[r2SCAN+rVV10] H2O adsorbed on α-quartz SiO2(0001) with 9.7 F per nm², coverage 0.70 per nm², intact (remark: not checked against measurements): binding energy to the surface (negative if bound) = -0.36 eV